Calculated properties

| crystal | space group | system | theory | remark | result |
|---|---|---|---|---|---|
| B on Si's site near the interface of pseudomorphic Si0.75Ge0.25 on Si(001) | - | Si side of interface 1, d = 0.7 Å | HSE06 | one site in one model; shallow levels aren't counted | stable charge across the gap of Si0.75Ge0.25 -1 e |
| C on O's site with added H near the interface of amorphous HfO2 on amorphous InGa3Zn2O8 | - | 1.9 Å into the amorphous InGa3Zn2O8 from interface 1 | r²SCAN | one site in one model; a metastable level in HSE06; the glass itself may hold the carrier; the passivant doesn't stay bonded at the defect; includes a wider rearrangement of the stack; a lower state of another sort isn't counted; its depth differs with its charge; the same calculation in HSE06 missed its lab check | transition level above valence band of amorphous InGa3Zn2O8 (+4/+3) 1.31 eV |
| atomic Si adsorbed on Si-terminated NbSi2(10-12) precovered with 3.9 N per nm² | - | supercell area of 1.53 nm² | optB88-vdW//rev-vdW-DF2 | the same calculation in rev-vdW-DF2 missed its lab check on clean surfaces; the surface itself rearranges; the layer rearranges into a lower form than its reference; the search may have missed a lower arrangement of the layer | formation energy (against SiH4(g) and H2(g)) 0.21 eV; change in adsorption energy from the clean surface (positive if weaker) 0.46 eV |
| zincblende Si<sub>0.5</sub>Ge<sub>0.5</sub> | No. 216 | substitutional Au on the Si site, ordered compound, not a random alloy, M<sub>tot</sub>(q = 0) = 1 μB, M<sub>tot</sub>(q = -1) = 0 μB | r²SCAN | the spin is unsure; such values missed their lab check | emission width at 0 K (electron capture at charge 0) 0.08 eV; emission width at 0 K (hole capture at charge -1) 0.05 eV |
| monoclinic Bi1 Sb1 Te3 | No. 10 | substitutional Re on the Bi site, chemically ordered alloy, growth conditions giving the lowest formation energy, Δμ(Re) = -0.07 eV, Δμ(Bi) = -0.34 eV with respect to elemental Re and Bi | r2SCAN+rVV10 with HSE06 band edges | an unsure finite-size correction; not checked against measurements | formation energy with Fermi level at valence band top (charge +1) 1.54 eV; formation energy with Fermi level at valence band top (charge 0) 1.98 eV; formation energy with Fermi level at valence band top (charge -1) 2.56 eV; formation energy with Fermi level at valence band top (charge -2) 3.27 eV; formation energy with Fermi level in mid gap 1.84 eV |
| isolated Pt adatom on a 1T-ZrS<sub>2</sub> monolayer | - | - | PBEsol | the same calculation in r2SCAN+rVV10 missed its lab check on barriers | hopping diffusion barrier in the easiest direction 0.731 eV |
| a-InZnO (In:Zn = 1:2) | - | O atom (bonded to 1 In and 3 Zn; 3.13 Å from the defect) at an O vacancy (charge 0; the missing O was bonded to 1 In and 2 Zn; nearest metals Zn at 1.6 Å, Zn at 1.6 Å, In at 1.9 Å, Zn at 3.3 Å and Zn at 3.4 Å) | r²SCAN | not checked against measurements; a learned potential made the glass; with the core hole its sign may differ | initial-state O 1s binding-energy shift (relative to its element's mean in the defect-free film) -0.13 eV; initial-state O 1s binding-energy shift (relative to the same atom without the defect) 0.02 eV |
| a-In–Ga–Zn–O with cation ratio In:Ga:Zn = 1:4:1 | - | O atom (bonded to 3 Ga; to 1 In and 3 Ga without the defect; 2.95 Å from the defect) at an O vacancy (charge +2; the missing O was bonded to 2 Ga and 1 Zn; nearest metals Ga at 2.3 Å, Zn at 2.4 Å, Ga at 2.6 Å, Ga at 3.5 Å and Ga at 3.6 Å) | HSE06 on r2SCAN geometries | such values missed their lab check; a learned potential made the glass | quadrupole coupling C_Q of ¹⁷O 4.83 MHz |
| a-In–Ga–Zn–O with cation ratio In:Ga:Zn = 10:1:1 | - | O atom (bonded to 3 In; 3.72 Å from the defect) at an O vacancy holding one H (charge -1; as H on metal; the missing O was bonded to 4 In; nearest metals In at 2.0 Å, In at 2.0 Å, In at 2.5 Å, In at 2.5 Å and Zn at 3.4 Å) | HSE06 on r2SCAN geometries | such values missed their lab check; a learned potential made the glass; it may ionize in a larger cell; metals trap two of the electrons, and in HSE06 such forms are almost never as stable as charge +1 | quadrupole coupling C_Q of ¹⁷O 5.08 MHz |
| Si vacancy with added 3 H near the interface of SiO2 on the polar faces of 4H-SiC | - | 0.7 Å deep in 4H-SiC, interface 1, Si-face (0001) 4H-SiC/SiO<sub>2</sub> | HSE06 | one site in one model | net spin moment (charge state +1) 0.00 μB |
| amorphous phase of Ru<sub>35</sub>W<sub>65</sub> | - | structure obtained by quenching the liquid | r2SCAN on PBEsol geometries | one sample is partly crystalline; a learned potential made the glass | rough share of the projected density of states at the Fermi level (on Ru) 40 %; rough share of the projected density of states at the Fermi level (on W) 60 % |
| hexagonal B2 Ta1 | No. 191 | substitutional Pd on the Ta site | PBEsol on r2SCAN geometries | not checked against measurements | solution energy (against bulk Pd and bulk Ta) 2.50 eV |
| silicon dangling bond bonded to three N with Sb substituted for the silicon atom, near the interface of Si<sub>3</sub>N<sub>4</sub> on the polar faces of GaN | - | amorphous Si<sub>3</sub>N<sub>4</sub> on GaN(000-1) (N face), interface no. 2, 1.0 Å from the interface into the Si<sub>3</sub>N<sub>4</sub> | HISS | one site in one model; shallow levels aren't counted | stable charge across the gap of GaN 0.00 e |
| O1 Zn1 | - | substitutional Bi on the Zn site, charge +2, spin 1/2, about C3v symmetry, nucleus: Bi with 4 O at 2.10 to 2.11 Å, part of the defect, 2.1 Å from the atom with the most spin | HSE06 | - | net spin on the atom (in its Voronoi cell) 0.140 electrons; net s spin on the atom (in its PAW sphere) 0.166 electrons; net p spin on the atom (in its PAW sphere) -0.075 electrons; net d spin on the atom (in its PAW sphere) -0.001 electrons |
| adatom on Fe(110) | - | 1.44 nm² supercell | r2SCAN+rVV10 | - | work function 4.70 eV |
| La-substituted Pbca HfO<sub>2</sub> (antipolar orthorhombic), La/(all cations) = 6.25%, compensating O vacancy site fraction = 1.56% | - | film constrained in plane to the (001) net of the polar phase, biaxially strained by +1%, own lowest-energy orientation, alloy modeled by one Hf<sub>30</sub>La<sub>2</sub>O<sub>63</sub> SQS | r²SCAN | not checked against measurements | shortest edge of the pseudocubic cell 5.005 Å; middle edge of the pseudocubic cell 5.107 Å; longest edge of the pseudocubic cell 5.334 Å |
| bare Cu(100) surface | - | C atom (bonded to H, 2 C and Hf; one of 5 alike) of intact adsorbed HfCp(NMe2)3, adsorbed at an areal density of 0.99/nm² | RPBE ΔSCF on r2SCAN+rVV10 geometries | not checked against measurements; the hole is probably overscreened in this small cell; a charge-transfer final state, so the main line may lie higher | core-level C 1s binding-energy shift (relative to C bonded to H, 2 C and Hf in gaseous HfCp(NMe2)3, after adding the adsorbate-free surface's work function) -0.06 eV |
| rearranged a-Si<sub>3</sub>N<sub>4</sub> slab with NH<sub>2</sub> and NH species | - | one impact of a neutral 25 eV He atom, normal incidence, impact parameters 1.12 Å to N (4.2 Å deep) and 0.41 Å to Si (5.2 Å deep), slab at 0 K, depth measured from the topmost host atom, positive inward | r2SCAN molecular dynamics | the pseudopotentials make the closest collision's repulsion too low; one trajectory, not a mean; a learned potential made the glass | gain in potential energy (at 0.4 fs) 0.00 eV; gain in potential energy (at 2.2 fs) 0.02 eV; gain in potential energy (at 4.1 fs) 0.05 eV; gain in potential energy (at 6 fs) 0.09 eV; gain in potential energy (at 7.9 fs) 0.16 eV; gain in potential energy (at 9.8 fs) 0.52 eV |
| a-In–Ga–Zn–O with cation ratio In:Ga:Zn = 2:1:2 | - | O atom (bonded to 2 In and 1 Ga; 2.63 Å from the defect) at interstitial H (charge +1; as a hydroxyl; nearest metals Zn at 2.5 Å, Zn at 2.6 Å, In at 2.8 Å, In at 2.8 Å and In at 3.2 Å) | HSE06 on r2SCAN geometries | such values missed their lab check; a learned potential made the glass; includes a lasting rearrangement of the glass | quadrupole coupling C_Q of ¹⁷O 6.15 MHz |
| hydroxylated hexagonal La2O3(0001), with 10.0 OH per nm² | - | Al atom (in C2H5Al; bonded to C, and to 3 O of the surface) of the adsorbed product of the step O-H* + O-AlEt2* → (O)2AlEt* + C2H6 (earlier: AlEt3 monomer binds at O-H and loses Et as C2H6), coverage 0.83 per nm² | r2SCAN on r2SCAN+rVV10 geometries | one of several forms of this termination; the surface is metastable, as it has a lower form; the product may have lower forms | Bader charge of Al (ground state) 2.40 e |
| Cl on O's site in amorphous Ga-Zn oxide (Ga:Zn = 1:2) | - | at an O site originally bonded to Ga at 1.89 Å, Zn at 1.96 Å, Zn at 2.01 Å, Zn at 2.02 Å | HSE06 | a learned potential made the glass; not checked against measurements; one site in one model | Fermi level, counted upwards from the conduction band minimum, at which the ion takes two electrons and parts into a neutral O vacancy and a distant ion (charge +1) 0.29 eV |
| the reaction SiH2Cl2* → SiH2Cl* + Cl* on Ni/Si-terminated NiSi(111) precovered with 1.7 CH2CHCH2 per nm² | - | 1.16 nm² cell | RPBE//rev-vdW-DF2 | the saddle is mainly another motion than the bond's breaking | reverse activation barrier from the separately adsorbed products 1.62 eV |
| bare tetragonal SrTiO3(001), TiO2-ended | - | ordered monolayer of the amine C10H6F17N (R-NH2 → RNH2*, R = 1H,1H,2H,2H-perfluorodecyl), 1.65 molecules/nm², 1 per cell | BEEF-vdW on rev-vdW-DF2 geometries | this kind of calculation missed its lab check; such changes were mostly too negative | change in work function on coating (the step in the vacuum level, with no band bending) -1.05 eV |
| lanthanum- and vanadium-doped TiO<sub>2</sub> anatase (1 La and 1 V in place of titanium in 16 formula units) | - | lowest-energy config. found, stress σ = 0, s.g. P1, ideal anatase axes a ≤ b | LDA | not checked against measurements; the cell is polar, so this may be a frozen ferroelectric's response; includes local shifts around the defects | ionic polarization from formal charges 8.5 μC/cm² |